DFT results

## monoclinic zirconium dioxide in #14, Al_Zr-Cl_O, charge -1, spin 1/2, on the O site with 3 Zr at a mean 2.09 Å, about C1 symmetry, nucleus: Zr with 6 O at 2.11 to 2.29 Å and 1 Cl at 2.52 Å, with the most spin
HSE06 results
remark: not checked against measurements
quadrupole coupling eQVzz/h of ⁹¹Zr: -22.0 MHz
field-gradient asymmetry η: 0.26